Computed values

According to PBE+D3(BJ), Al₃As₂N [No. 119] has a θ_D from elastic constants of 452.6 K.
At the DFT-LDA level, strontium titanate [No. 99] shows a calculated min. direct gap of 2.138 eV. Measurements on SrTiO3 (cubic perovskite) find a smallest direct gap of 3.75 eV (Γ-Γ).